Formula  Method  Hole barrier from SiO2 into BeO [eV]  Electron barrier from BeO into SiO2 [eV]
P3221 SiO2(10-10) deposited on P63mc BeO(0001)B, fit 3  r2SCAN+rVV10 with HSE06 band edges  -0.618  -2.35